HfZrO4 (Pc), vacancy of O next to a vacancy of Zr, polar orthorhombic phase, Hf and Zr in alternate (001) planes, charge -3, spin 1/2, on the O site with 1 Hf and 2 Zr at a mean 2.11 Å, about C1 symmetry, nucleus: Zr with 6 O at 2.00 to 2.28 Å, with the most spin by HSE06 → Nf↑ − Nf↓ in the atom's PAW sphere 0.001 electrons